Computed values

Compound, Symmetry, Theory, Volume [Å³/atom]
orthorhombic La4P4SeS3, Pmn21, DFT-PBEsol, 22.6
trigonal RhKSe2, P-3m1, hybrid DFT (HSE06), 23.0
ZrWN2, P-6, BEEF-vdW, 11.9
tetragonal RhCr8, I4/mmm, r2SCAN+rVV10, 11.6
tetragonal Zn3Au2Rh, P4/mmm, DFT (r2SCAN), 14.8
CrGe2, Pnma, DFT (r2SCAN), 14.2
monoclinic TaHfSe2Te2, Cm, r2SCAN+D3(BJ), 26.0
monoclinic Co5Rh3, P2/m, DFT-PBEsol, 11.8
monoclinic GaHgZnAgS2Se2, Cm, hybrid DFT (HSE06), 24.0
tetragonal Co8Ta, I4/mmm, DFT (r2SCAN), 11.4
cubic CuAgYLa, F-43m, r2SCAN+SOC, 24.3
CuAl3, R-3m, EAM (force field), 14.5